Calculated properties

## reaction Al(C2H5)2(acac)* → Al(C2H5)(acac)* + C2H5* on Al/Rh-terminated RhAl(110), acac: acetylacetonate
rev-vdW-DF2 results
remark: DFT didn't follow the whole path
Al-C distance in the transition state (breaking bond): 2.12 Å
magnitude of the transition state's imaginary frequency (rigid slab): 52 cm-1
net Bader charge on the adsorbate in the transition state: -1.02 e
zero-point correction to the forward barrier: 0.02 eV

## amorphous Ga-Zn oxide (Ga:Zn = 1:1), Zn atom (neighbours O at 1.92, 1.98, 2.05 and 2.17 Å; nearest metal Ga at 2.82 Å; 2.34 Å from the defect) at an O vacancy holding one H (charge 0; as H on metal; the missing O was bonded to 1 Ga and 2 Zn; nearest metals Ga at 1.6 Å, Zn at 1.7 Å, Zn at 2.3 Å, Ga at 3.2 Å and Ga at 3.4 Å)
HSE06 on r2SCAN geometries results
remark: not checked against measurements; a learned potential made the glass; the isotropic part lacks core polarization; this form is never the stable one in HSE06
isotropic ⁶⁷Zn hyperfine coupling: -3.5 MHz
principal ⁶⁷Zn hyperfine value (smallest in size): -2.2 MHz
principal ⁶⁷Zn hyperfine value (middle in size): -4.0 MHz
principal ⁶⁷Zn hyperfine value (largest in size): -4.2 MHz

## gas-phase DEA channel CH$_{2}$ClCH$_{2}$Cl + e⁻ → CH$_{2}$ClCHCl⁻ (as loosely bound fragments) + H, parent molecule: 1,2-dichloroethane
r2SCAN-D4//ωB97X-D3(BJ) results
remark: not checked against measurements
thermochemical threshold energy at 0 K: 0.98 eV

## gas-phase reaction AlMe3(PH3) → AlMe3 + PH3
CCSD(T)//PBE0-D3(BJ) results
bond dissociation enthalpy at 298 K: 40.1 kJ/mol

## alpha-Al2O3 (R-3c), P on O's site, net spin 1 μB at charge 0 and 0 μB at charge -1
HSE06 results
remark: such barriers missed their lab check, and real ones can be far lower
classical capture barrier from the configuration-coordinate curves (electron capture at charge 0): 1.35 eV
Marcus capture barrier (electron capture at charge 0): 1.38 eV
classical capture barrier from the configuration-coordinate curves (hole capture at charge -1): 2.49 eV
Marcus capture barrier (hole capture at charge -1): 2.17 eV

## the gas-phase reaction SiCl3(CH2CH2CH3) + SiF(OSiH3)3 → SiFCl2(CH2CH2CH3) + SiCl(OSiH3)3, second reactant: a molecular model of a fluoride; surface modeled: silica
r2SCAN-D4//ωB97X-D3(BJ) results
remark: not checked against measurements
reaction enthalpy at 298 K: 1.5 kJ/mol

## Si3N4 (P63/m), β-Si3N4-type structure, in compression along [2-1-10], other stresses relaxed
HSE06 on r2SCAN geometries results
remark: not checked against measurements; the structure may change to another form before the highest stress; the functionals may not fail in the same way
ideal compressive strength (estimated at r2SCAN's peak strain): 52.8 GPa

## GaInZnO$_{4}$ (R3m), silver atom occupying a gallium lattice site (Ag$_\text{Ga}$), chemical potentials referenced to the elemental phases
r2SCAN with HSE06 band edges results
remark: not checked against measurements
formation energy with Fermi level in mid gap: 5.74 eV
most stable charge with Fermi level in mid gap: 0.00 e